| crystal | space group | case | theory | remark | result |
|---|---|---|---|---|---|
| CaBa$_{4}$O$_{5}$ | I4/m, No. 87 | - | rigid-ion Morse (force field) | - | bulk modulus 63 GPa |
| AlPt$_{2}$Mg | I4/mmm, No. 139 | on the lattice of MgPt2In | MACE-MPA-0 (machine-learned potential) | without LO-TO splitting | top optical phonon 253 cm⁻¹ |
| BaCaAu2Zn2 | C2/m | - | OFR2 | - | density of states within about 0.4 eV of the Fermi level 0.581 states/eV per atom |
| HfPb$_{2}$OS$_{3}$ | Immm, No. 71 | - | LAK | - | hole mass (harmonic mean over directions) 0.349 m_e |
| CuPdCa | Imma, No. 74 | - | DFT-PBEsol | - | energy of formation -0.48 eV per atom |
| Sr$_{4}$Te$_{3}$ | R$\bar{3}$m, No. 166 | +2% uniaxial strain along [11-20] | DFT-HSE06 | - | volume 41.6 Å³ per atom |
| VK$_{2}$Br$_{3}$F | Immm, No. 71 | on the lattice of K2VCl3F | DFT-HSE06 | - | net moment 0.43 μB per atom |
| TiHfWO$_{6}$ | P312, No. 149 | - | DFT-r2SCAN | - | lowest optical phonon at the zone centre (negative if imaginary) 79.72 cm⁻¹ |
| Zn$_{2}$PbCs$_{2}$O$_{4}$ | C2/m, No. 12 | - | TASK | - | hole mass (harmonic mean over directions) 2.518 m_e |
| BaInFeF6 | P3m1 | - | LDA+U | - | volume 13.7 Å³ per atom |
| Cd$_{4}$S$_{3}$Te | Cm, No. 8 | - | DFT-HSE06 | - | theoretical smallest direct gap 1.291 eV |
| GaAgTe$_{2}$O$_{8}$ | C2/m, No. 12 | - | MACE-MPA-0 (machine-learned potential) | - | bulk modulus 36 GPa |